Simulation summary

[r2SCAN] YMoN2 in Pnma, dilute Se solute: heat of solution of Se on N's site = 1.82 eV, heat of solution of Se on N's site at saturation = 3.68 eV, change of volume by one atom of Se on N's site = 15.5 Å³
[r2SCAN] orthorhombic ordered Hf₀.₂₅Ti₀.₇₅N in Cmmm, dilute Se impurity: heat of solution of Se on N's site = 1.72 eV, heat of solution of Se on N's site at saturation = 3.59 eV, change of volume by one atom of Se on N's site = 15.3 Å³